First-principles data

Calculations on an O atom (bonded to 2 Ga; 3.45 Å from the defect) at an O vacancy with one H 3.9 Å away (charge -1; as H on metal; the missing O was bonded to 1 In, 2 Ga and 1 Zn; the metals nearest to the vacant site are Zn at 1.5 Å, Ga at 1.8 Å, Ga at 2.1 Å, Zn at 2.6 Å and In at 3.6 Å) in amorphous In-Ga-Zn oxide (In:Ga:Zn = 2:3:1) with LAK on r²SCAN geometries (remark: such values missed their lab check; a learned potential made the glass; metals trap two of the electrons, and in HSE06 such forms are almost never as stable as charge +1) yield a ¹⁷O quadrupolar coupling constant C_Q of -4.76 MHz.

Calculations on Ti diffusing by the vacancy mechanism in NTa (P-62m, no. 189) (on Ta's site, paired with a vacancy of Ta) with RPBE on r²SCAN geometries (remark: not checked against measurements; may not be converged with the cell's size) yield a solute–vacancy binding enthalpy at 0 K (positive when the pair is bound) of -0.19 eV.